{"compound": "wurtzite GaN", "space_group": "P63mc", "system": "In on Ga's site next to Mn on Ga's site, charge -1, spin 5/2, about Cs symmetry, nucleus: Mn with 4 N at 2.06 to 2.07 Å, part of the defect and with the most spin", "method": "HSE06 hybrid DFT", "remark": "transition-metal guests' couplings missed their lab check; the orbital term is left out, and may be large", "⁵⁵Mn principal hyperfine coupling constant of smallest magnitude [MHz]": -107, "⁵⁵Mn A-tensor principal component (middle by magnitude) [MHz]": -107, "A(⁵⁵Mn) principal value of largest magnitude [MHz]": -108, "⁵⁵Mn A_iso (core-polarisation contribution) [MHz]": -224}
{"compound": "Ge", "system": "Mn_Ge defect, at the measured lattice, charge -2, spin 5/2, about Td symmetry, nucleus: Mn with 4 Ge at 2.45 to 2.46 Å, part of the defect and with the most spin", "method": "HSE06 hybrid DFT", "remark": "transition-metal guests' couplings missed their lab check; the orbital term is left out, and may be large", "⁵⁵Mn principal hyperfine coupling constant of smallest magnitude [MHz]": -48.7, "⁵⁵Mn A-tensor principal component (middle by magnitude) [MHz]": -48.7, "A(⁵⁵Mn) principal value of largest magnitude [MHz]": -48.7, "⁵⁵Mn A_iso (core-polarisation contribution) [MHz]": -215}